DFT results

compound; system; theory; remark; result
the reaction CH3CC* → CH2CC* + H* on Si-terminated C49-TiSi2(021) (axes a < c < b); -; rev-vdW-DF2; not checked against measurements; ΔE of reaction with adsorbates at infinite separation 0.23 eV
elementary step CH3C(O)O* + O* → CH2C(O)O* + OH* on Ru(10-15); -; rev-vdW-DF2; not checked against measurements; ΔE of reaction with adsorbates at infinite separation 0.55 eV
AlI2_ads → AlI_ads + I_ads on aluminum-terminated Al3Ti(110); -; optB88-vdW//rev-vdW-DF2; this method puts whole depositions too far uphill; ΔE of reaction with adsorbates at infinite separation 0.29 eV
Rh(CH2CHCH)(CO)2* fragmentation step giving Rh(CO)2* + CH2CHCH* on an Rh(211) slab; -; optB88-vdW//rev-vdW-DF2; this method puts whole depositions too far uphill; ΔE of reaction with adsorbates at infinite separation 0.04 eV
amorphous Al2O3 with 7.2 OH per nm²; "reaction [C2H5O]* + Hf(NMe2)4 → NMe2* + [C2H5O]Hf(NMe2)3 (Hf(NMe2)4 = tetrakis(dimethylamido)hafnium) at a full inhibitor layer of ethanol (bound by EtOH + OH* → C2H5O* + H2O; 5.4 per nm²), less one molecule per cell,, 1.11 nm² cell"; HSE06-D3(BJ)//r2SCAN+rVV10; "not checked against measurements; one patch of a glass that a learned potential made; the slab has a lower form"; reaction energy with the products still adsorbed, referenced to the separated reactants -0.74 eV
Cu2O(100) with 5.6 bridging OH per nm² (a model of copper's native oxide); "reaction C2H3O2* + H2 → AcOH + H* at a full inhibitor layer of acetic acid (bound by AcOH + OH* → C2H3O2* + H2O; 5.6 per nm²), 1.43 nm² cell"; optB88-vdW//r2SCAN+rVV10; "r2SCAN+rVV10 missed its lab check on layers' densities and losses; the gaseous product is hardly bound there; the reference surface relaxed to a lower form"; reaction energy with the products still adsorbed, referenced to the separated reactants 0.71 eV
the reaction CCHCHCC* → CCHCHC* + C* on Ir(211); -; r2SCAN+rVV10//rev-vdW-DF2; not checked against measurements; ΔE of reaction with adsorbates at infinite separation -0.12 eV
clean W(110); "reaction OMe* + H* → MeOH (ligand's removal by adsorbed hydrogen; following MeOH → OMe* + H*), A = 1.13 nm² per surface cell"; rev-vdW-DF2//r2SCAN+rVV10; not checked against measurements; "overall reaction energy, products separated 2.35 eV; reaction energy to the adsorbed products, before desorption 1.59 eV; E_des (product) 0.76 eV"
HCO* dissociation to CO* and H* on NiSi(010) with mixed Ni/Si termination (indexed with b < a < c); -; RPBE//rev-vdW-DF2; not checked against measurements; ΔE of reaction with adsorbates at infinite separation 0.10 eV
reaction MoCp2Cl2* + Si(CH3)3* → MoCp2Cl* + SiCl(CH3)3* on Mo(110); -; optB88-vdW//rev-vdW-DF2; this method puts whole depositions too far uphill; ΔE of reaction with adsorbates at infinite separation -1.65 eV
surface reaction BBB_ads → B2_ads + B_ads on RhAl(110), Al/Rh termination; -; rev-vdW-DF2; not checked against measurements; ΔE of reaction with adsorbates at infinite separation 0.53 eV
the reaction CF2O* → CF2* + O* on Cu(111); -; optB88-vdW//rev-vdW-DF2; not checked against measurements; ΔE of reaction with adsorbates at infinite separation 1.27 eV
bare TiN(100); reaction TiCl4 → TiCl3* + Cl*, 1.16 nm² cell; rev-vdW-DF2//r2SCAN+rVV10; "not checked against measurements; the path was followed in a higher electronic state"; reaction energy with the products still adsorbed, referenced to the separated reactants -2.76 eV
otherwise H-covered Ge(001)-2×1 at ε∥ = −1.5%; reaction Cl* + H* → HCl(g) (recombinative desorption) with one atom from each of two neighbouring top atoms that aren't dimerised (GeH-Cl and GeH-H), A = 2.48 nm² per surface cell; HSE06-D3(BJ)//r2SCAN+rVV10; not checked against measurements; "overall reaction energy, products separated 0.56 eV; reaction energy to the adsorbed products, before desorption 0.36 eV; E_des (product) 0.19 eV"
clean Co(0001); "reaction SiMe3* → SiMe2* + Me* (further dissociation; following SiMe3(NMe2) → SiMe3* + NMe2*; the grafted Si is bonded to three Co of the surface), A = 0.84 nm² per surface cell"; r2SCAN+rVV10; not checked against measurements; "reaction energy (negative = exothermic) 0.26 eV; ΔE_rxn, product at the best site found -0.10 eV"
Si(110):H; reaction SiH3(g) + H* → SiH4(g) (abstraction by a radical) at a surface Si atom, A = 1.25 nm² per surface cell; RPBE//r2SCAN+rVV10; not checked against measurements; "net reaction energy including product desorption, from separated reactants to separated products -0.55 eV; ΔE_rxn from the separated reactants to the adsorbed products, prior to desorption -0.45 eV; E_des (product) -0.10 eV"
dissociation of adsorbed Si3H8 into SiH3SiH2SiH2* and H* on Si-terminated t-MoSi2(112) (tetragonal); -; rev-vdW-DF2; not checked against measurements; ΔE of reaction with adsorbates at infinite separation -1.16 eV
the reaction Al(C2H5)(Cp)* → Al(C2H5)* + (Cp)* on Al-terminated θ-CuAl2(001); -; optB88-vdW//rev-vdW-DF2; "this method puts whole depositions too far uphill; a bond is so stretched that an adsorbate may be little more than its pieces"; ΔE of reaction with adsorbates at infinite separation -0.09 eV
the reaction SiH3SiH2* → SiH3* + SiH2* on Co/Si-terminated CoSi2(110); -; optB88-vdW//rev-vdW-DF2; "not checked against measurements; a bond is so stretched that an adsorbate may be little more than its pieces"; ΔE of reaction with adsorbates at infinite separation -0.02 eV
Pt(111) with 3.7 Cl/nm² on the terrace; etch step *PtCl2 + *Cl → PtCl3(g) (the Pt is an adatom, and takes Cl from the terrace), surface area of 1.07 nm² per cell; r2SCAN+rVV10; "not checked against measurements; its electronic state is in doubt"; "reaction energy to the adsorbed products, before desorption -0.09 eV; reaction energy to the adsorbed product in its most stable configuration found -0.15 eV"
non-crystalline SiO2 with 4.1 surface OH per nm²; "reaction O-H* + O-SiH2(NHtBu)* → (O)2SiH2* + tBuNH2 (later ligand exchange; following O-H* + SiH2(NHtBu)2 → O-SiH2(NHtBu)* + tBuNH2; the grafted Si is bonded to one O of the surface), A = 1.45 nm² per surface cell"; HSE06-D3(BJ)//r2SCAN+rVV10; "not checked against measurements; may be largely strain; one patch of a glass that a learned potential made"; "overall reaction energy, products separated 0.90 eV; reaction energy to the adsorbed products, before desorption 0.11 eV; E_des (product) 0.79 eV"
a-SiC:H with 42 at.% H (modeled as Si40C44H60); reaction Si-CH3 + HF → Si-F + CH4 of one molecule with one Si-CH3 bond, at a representative 1.86 Å Si–C bond, with the attacked Si coordinated by 4 C, and the leaving C by 3 H and 1 Si at 107°, 113° and 114° to that bond; PBE0-D3(BJ) on r2SCAN+rVV10 geometries; "the same calculation in r2SCAN+rVV10 missed its lab check on reaction energies; the glass is a bond-switching model"; reaction energy ΔE (from the isolated molecule and bare glass, byproduct released as gas, negative if favorable) -1.42 eV
CH2OH_ads → HCHO_ads + H_ads on silicon-terminated NiSi2(111); -; rev-vdW-DF2; not checked against measurements; ΔE of reaction with adsorbates at infinite separation -0.23 eV
Nb2O5 (amorphous); reaction Nb-O + H2O → Nb-OH + H-O of one molecule with one Nb-O bond, minimum over the sampled bonds of this type; rev-vdW-DF2 on r2SCAN+rVV10 geometries; "the same calculation in r2SCAN+rVV10 missed its lab check on reaction energies; a learned potential made the glass; the search is unsure in glasses with a metal; the attacked bond doesn't fully break"; ΔE_rxn (vs. free molecule + empty glass, negative = favourable) -1.11 eV
the reaction CH3C(CH)CH2* → CH3C(C)CH2* + H* on Al-terminated RuAl(100); -; RPBE//rev-vdW-DF2; not checked against measurements; ΔE of reaction with adsorbates at infinite separation 0.56 eV
the reaction CHOH* → CH* + OH* on Si-terminated NbSi2(10-12); -; optB88-vdW//rev-vdW-DF2; "not checked against measurements; the surface itself rearranges"; ΔE of reaction with adsorbates at infinite separation -1.91 eV
clean Si(001)-(2×1); reaction Si3H8(g) → SiH(SiH3)2* + H* (dissociative adsorption) at neighbouring atoms of two dimers in one row (bare Ge and bare Ge), A = 2.36 nm² per surface cell; HSE06-D3(BJ)//r2SCAN+rVV10; "not checked against measurements; a state with two lone dangling bonds may have a lower, spin-polarized form"; reaction energy relative to the separated reactants -2.12 eV
surface reaction CH3CCHC(CH2)O_ads → CH3CCHCCH2_ads + O_ads on CoAl(110), Al/Co termination; -; RPBE//rev-vdW-DF2; not checked against measurements; ΔE of reaction with adsorbates at infinite separation -0.67 eV
hydrogenated amorphous silicon carbonitride (a-SiCN:H, 39 at.% H, Si36N22C28H54 cell); reaction Si-C + NH3 → Si-NH2 + H-C of one molecule with one Si-C bond, single typical site: bond length 1.9 Å, Si under attack with 1 N and 3 C neighbors, departing C with 1 H and 3 Si neighbors and angles to the bond of 104°, 110° and 121°; rev-vdW-DF2 on r2SCAN+rVV10 geometries; "the same calculation in r2SCAN+rVV10 missed its lab check on reaction energies; the glass is a bond-switching model"; ΔE_rxn (vs. free molecule + empty glass, negative = favourable) 1.73 eV
amorphous HfO2 with 6.7 OH per nm²; "reaction O-H* + Hf(MeCp)2Me2 → O-Hf(MeCp)Me2* + MeCpH (Hf(MeCp)2Me2 = dimethylbis(methylcyclopentadienyl)hafnium) at a full inhibitor layer of butanethiol (bound by BuSH + OH* → C4H9S* + H2O; 3.3 per nm²), 1.19 nm² cell"; HSE06-D3(BJ)//r2SCAN+rVV10; "not checked against measurements; a surface atom is drawn up, over an unknown barrier; one patch of a glass that a learned potential made; the separated products may be too high"; net reaction energy with reactants and products at infinite separation 1.00 eV
dissociation of adsorbed SiHN(CH3)2 into SiN(CH3)2* and H* on Si-terminated t-WSi2(112) (tetragonal); -; optB88-vdW//rev-vdW-DF2; "not checked against measurements; the surface itself rearranges"; ΔE of reaction with adsorbates at infinite separation -0.09 eV
a-InGaZnO4 surface, no adsorbates; "etch step (*Cl)(*O)2ZnCl → the surface without it + ZnCl2(g) (ZnCl2 leaving; once the site has reacted with 2 HCl), surface area of 1.16 nm² per cell"; ωB97M-V//r2SCAN+rVV10; "not checked against measurements; one patch of a glass that a learned potential made; other bonds change too"; energy of reaction with the products at infinite separation 1.90 eV